First-principles data

rhombohedral Mg2Mn2S3Se in R3m, no. 160; PBEsol (remark: not the ground state); net magnetic moment μ: 1.25 μ_B/atom